First-principles data

## threefold-coordinated Si with two O and one Ge neighbours near the SiO2/Ge(001) interface, 1.1 Å into the amorphous SiO2 from interface 2, total charge 0, reaction: Si• + NH3 → Si-NH2 + H
r²SCAN results
remark: one path at one site in one model; the bonds that change differ from those named; the released atom ends up bonded, not free; the products have a lower arrangement; not checked against measurements
formation energy of the final state from the neutral dangling bond and gas-phase NH3: -0.24 eV

## SiO2/Si0.75Ge0.25(110) strained to Si, Si dangling bond (backed by three Si, a centre of the Pb family) near the interface, 0.9 Å into the Si0.75Ge0.25 from interface 1, total charge 0, reaction: Si• + NH3 → Si-NH2 + H
RPBE results
remark: one path at one site in one model; the bonds that change differ from those named; the released atom ends up bonded, not free; the products have a lower arrangement; not checked against measurements
formation energy of the final state from the neutral dangling bond and gas-phase NH3: 1.17 eV